## CoB2 (space group Pmmn, No. 59)
HSE06 results
N(E) within ~0.2 eV of E_F: 0.427 states/eV per atom

## CdSiP2 chalcopyrite
TPSS results
calculated E_g^dir: 1.422 eV
experimental value: smallest direct gap = 2.75 eV (chalcopyrite, 300 K, electroreflectance)

## TiTaMnNi (space group F-43m, No. 216), (001)-plane biaxial strain: +1%
r2SCAN+SOC results
N(E) within ~0.2 eV of E_F: 1.083 states/eV per atom
Fermi velocity averaged over the Fermi surface: 2.728 10⁵ m/s
E(ε) − E(0): 2.228 meV per atom
mean in-plane stress σ_∥ (positive = tensile): 2.617 GPa

## Zn3Se2Te (space group Imm2, No. 44)
LDA results
lowest optical-branch frequency at the BZ center (negative for an imaginary mode): 59.23 cm-1

## Sn3S2Te4 (space group P3m1, No. 156)
vdW-DF3-opt2 results
N(E) within ~0.2 eV of E_F: 0.569 states/eV per atom

## Pt9MgAl2 (space group P-3m1)
r2SCAN results
bulk modulus B: 232 GPa

## BaNiO3 (space group P63mc, No. 186), +3% axial strain in the [11-20] direction
HSE06 results
calculated band gap: 3.24 eV

## 1T-ZrTe2, +3% axial strain in the [1-100] direction
r2SCAN+D3(BJ) results
N(E) within ~0.2 eV of E_F: 0.192 states/eV per atom
Fermi velocity averaged over the Fermi surface: 3.564 10⁵ m/s
E(ε) − E(0): 5.717 meV per atom
longitudinal stress in uniaxial tension (+) or compression (−): 2.006 GPa

## ZnCo2Ga (space group Fm-3m, No. 225)
PET-OMat-S (machine-learned potential) results
atomic volume: 11.9 Å3/atom

## B2AsP (space group P3m1, No. 156), 3:3 superlattice
GFN1-xTB (tight binding) results
atomic volume: 12.5 Å3/atom

## BaAu2Ga2 (space group I4/mmm, No. 139)
r2SCAN results
calculated band gap: 0.00 eV

## cubic CdO2 (space group Pa-3), -1.2% biaxial strain in the (110) plane
vdW-DF-C09 results
atomic volume: 12.4 Å3/atom

## Nb2Rh (space group I4/mcm)
PBEsol results
bulk modulus B: 219 GPa

## CsYIn2Br5Cl (space group P1)
PBEsol results
direction-averaged hole mass m_h (harmonic mean): 0.899 mₑ
VRH shear modulus G: 1.79 GPa
Young's modulus (Voigt–Reuss–Hill average): 5.13 GPa
maximum phonon frequency at Γ (simulation cell): 228.7 cm-1
mixing energy relative to CsYIn2Cl6 and CsYIn2Br6 in the R3 structure: -0.704 meV per atom
isotropic Poisson ratio (VRH): 0.435

## NiGeO3 (space group R3c, No. 161)
r2SCAN results
remark: not the ground state
ρ: 6.336 g cm⁻³
average nearest-neighbour interatomic distance: 1.887 angstrom
length of lattice vector a: 4.974 angstrom
length of lattice vector c: 13.16 angstrom
mean Ge-site bond distance (CN = 6): 1.925 angstrom

## MgHgS2 (space group I-42d, No. 122)
PET-MAD-S 1.6 (machine-learned potential) results
bulk modulus B: 56 GPa